GaBN2 in P3m1 / PBEsol / conduction-band effective mass: 0.38 m_e
Sn3S5Se in P3m1 / r²SCAN+rVV10 / conduction-band effective mass: 0.42 m_e
InGaSe2 (indium gallium selenide) in P6_3mc / RPBE+D3(BJ) / conduction-band effective mass: 0.09 m_e
Mg6Zn2Te7Se in Imm2 / PBEsol / conduction-band effective mass: 0.27 m_e
cubic sodium metatantalate / r2SCAN (remark: doubtful) / conduction-band effective mass: 0.42 m_e
potassium hexabromostannate(IV) (K2SnBr6) in P2_1/c, under biaxial strain of -0.5% in the (001) plane / r2SCAN / conduction-band effective mass: 0.65 m_e
Ba3Al2ZrO8 (barium aluminum zirconium oxide) in Cm, in the Ba3Al2TiO8 lattice / PBE+U / conduction-band effective mass: 0.81 m_e
Al7P3As4 in C2, +2% biaxial strain in the (001) plane, other dimensions held / PBE / conduction-band effective mass: 0.34 m_e
hafnium germanate (HfGeO4) in P-4m2 / SCAN / conduction-band effective mass: 0.29 m_e
pyrochlore Lu2Hf2O7 in Fd-3m / r²SCAN+rVV10 / conduction-band effective mass: 0.54 m_e
Al4Se3S in P3m1, +2.4% biaxial strain in the (0001) plane / r²SCAN+D3(BJ) / conduction-band effective mass: 0.46 m_e
Y3In5N8 in Cmm2 / PBE / conduction-band effective mass: 0.17 m_e
Li2PbHfSe4 (lithium lead hafnium selenide) in Pmm2, at 1 GPa / WC / conduction-band effective mass: 0.41 m_e
PbMgSe2 (lead magnesium selenide) in P3m1, in the PbCdSe2 lattice / rev-vdW-DF2 (remark: doubtful) / conduction-band effective mass: 0.47 m_e
ScInN2 (scandium indium nitride) in P4/mmm / LDA (remark: doubtful) / conduction-band effective mass: 0.23 m_e
MgHgZnTe3 (magnesium mercury zinc telluride) in Imm2, +2% uniaxial strain parallel to [010] / PBEsol / conduction-band effective mass: 0.07 m_e
InAl3O6 in Cm, +0.5% biaxial strain in the (001) plane / PW91 / conduction-band effective mass: 0.34 m_e
AgMgHBr2 in P2/m / r2SCAN (remark: doubtful) / conduction-band effective mass: 0.44 m_e
Al8P7As in Pmm2, +2% uniaxial strain parallel to [010] / r2SCAN / conduction-band effective mass: 0.34 m_e
Ge2SSe in Pmn21 / LDA (remark: doubtful) / conduction-band effective mass: 0.32 m_e
HgNBr in P2_1/c, at 4 GPa / r2SCAN / conduction-band effective mass: 0.28 m_e
Ga7AlP8 in P3m1, -3% biaxial strain in the (0001) plane / revPBE / conduction-band effective mass: 0.32 m_e
Sn2SSe3 in P-3m1 / r²SCAN+D3(BJ) / conduction-band effective mass: 0.30 m_e
ZnCdSc4O8 (zinc cadmium scandium oxide) in F-43m / LDA / conduction-band effective mass: 0.38 m_e
gallium orthoniobate (GaNbO4) in I-4m2 / PBE (remark: doubtful) / conduction-band effective mass: 0.56 m_e
Sr2PbTiO6 in I4/m / PBE / conduction-band effective mass: 0.39 m_e
Sr2OCl2 in Cmmm / PBEsol / conduction-band effective mass: 0.60 m_e
InAlAs2 (indium aluminum arsenide) in P3m1 / GLLB-SC / conduction-band effective mass: 0.08 m_e
HfSiC2 in P6_3mc / LDA / conduction-band effective mass: 0.49 m_e
Hf2N2S in P6_3/mmc, under biaxial strain of -4.5% in the (0001) plane / r²SCAN+rVV10 / conduction-band effective mass: 0.38 m_e
ScAlO3 in I4/mcm, at 16 GPa / PBEsol / conduction-band effective mass: 1.08 m_e
GeSi5N8 in R-3m, at 3 GPa / AM05 / conduction-band effective mass: 0.33 m_e